Calculated properties

| formula | space group | case | expt. | functional | remark | calculated band gap [eV] |
|---|---|---|---|---|---|---|
| Ga4Al2PSb5 | P3m1 | - | - | WC | - | 0.0 |
| AgHgPS2O2 | C2 | - | - | SG4 | - | 1.4 |
| Fe2AsTe | P63/mmc | - | - | DFT-HSE06 | - | 0.0 |
| Bi5SbS4Te5 | P3m1 | - | - | r2SCAN0 | doubtful: the k-points may have missed a band edge, or a crossing of bands | 1.4 |
| LN-type zinc metastannate | - | (11-20) in-plane biaxial strain of +0.75% | unstrained ZnSnO3 (R3c): band gap 3.4 eV | PBE0 | - | 3.8 |
| InAl5As5Sb | Cm | - | - | B1WC | - | 1.7 |
| purple plague (AuAl2) | - | +1.5% shear deformation between [001] and [110] | unstrained AuAl2 (Fm-3m): band gap 0 eV (a metal, no gap) | DFT-r2SCAN | - | 0.0 |
| SnSe2 (tin diselenide) | C2/c | - | SnSe2 (P-3m1): band gap 1.02 eV | DFT-HSE06 | - | 0.9 |
| CN2OTe2 | P212121 | - | - | r2SCAN+D3(BJ) | - | 0.5 |
| MoPtGa | Cmmm | - | - | DFT (LDA) | - | 0.0 |
| Ga2Al3AsSb4 | Cm | -2% uniaxial strain along [010] | - | mBJ | - | 1.0 |
| Nb2RuIrO8 | Imm2 | +1.5% biaxial strain in (001), no Poisson relaxation | - | DFT-r2SCAN | doubtful: the gap is so narrow that the bands may be crossed or inverted | 0.1 |